With r²SCAN, we obtain for CeAuN in P4/nmm an average volume per atom of 19 Å³/atom. Calculations on Y2CoGe in Amm2 with r²SCAN yield a ħω_p (intraband, unscreened) of 2.37 eV, a minimum unscreened plasma energy over polarizations of 1.61 eV, a lowest bulk plasmon energy of 14.35 eV, a solar absorptance α_s (opaque) of 49 %, a daylight transmission at 10 nm thickness of 28 % and a hyperbolic window width of 0.00 eV. With r2SCAN+rVV10, we obtain for CaYAuTe2Se in Cmcm a V_zz(Te) of 27.0 ×10²¹ V/m², an EFG asymmetry parameter η at the Te site of 0.01, a V_zz(Se) of -13.9 ×10²¹ V/m² and an EFG asymmetry parameter η at the Se site of 0.53. With r²SCAN, we obtain for La2Zr2O7 in C2/m a density-of-states mass of conduction electrons of 0.55 m₀, an effective density of states in the conduction band at 300 K of 1e+19 cm^-3, an energy distance from the lowest conduction band to the next of 0.70 eV, a hole effective mass of 2.3 m₀, a density of states effective mass of holes of 4.4 m₀ and a N_V (300 K) of 2.3e+20 cm^-3. With r2SCAN + spin-orbit coupling, we obtain for PbY2O5 in Pbam a hole-band spin splitting of 0.00 meV, a valence-band spin-splitting strength α_v of 0.00 eV Å, a conduction-band spin splitting of 0.00 meV and a spin-splitting strength α in the conduction band of 0.00 eV Å. With r2SCAN+rVV10, we obtain for RaSrMgSb2 in Cmc2_1 a ΔE_f of -1.1 eV/atom. With r²SCAN, we obtain for LaAgSn in P-6m2 an ω_p of 3.26 eV, a r.m.s. Fermi speed of 3.88 ×10⁵ m/s, a ρ_0 × λ of 20.1 ×10⁻¹⁶ Ω m², a min. plasma freq. of 2.54 eV, a largest principal plasma frequency of 4.36 eV and a product of resistivity and electron mean free path along the most favourable axis of 10.7 ×10⁻¹⁶ Ω m². Calculations on V2Mn3Al in Cmmm with r²SCAN yield a net spin moment of 0.7 μB/atom.